Formula  Symmetry  Theory  Remark  Result
W3MoS8  P-6m2  r2SCAN + SOC  The undoped crystal's own electrons and holes change the coefficient by 10 μV/K or more up to 10¹⁸ per cm³ at 900 K, and the second set's often at heavier doping and lower temperature too. Those values hang on the gap, and on giving electrons and holes the same relaxation time. r2SCAN usually makes a gap too narrow  undoped Seebeck coefficient (600 K) -67 μV/K; undoped Seebeck coefficient (900 K) -17 μV/K
C1 In1 Ti2  P6₃/mmc  r2SCAN + SOC  The undoped crystal's own electrons and holes change the coefficient by 10 μV/K or more up to 10²¹ per cm³ at 300 K, up to 10²¹ at 600 K and up to 10²¹ at 900 K, and the second set's often at heavier doping and lower temperature too. Those values hang on the overlap, and on giving electrons and holes the same relaxation time. r2SCAN can close a real gap. HSE06 gives these bands no gap  undoped Seebeck coefficient (c, 300 K) -6 μV/K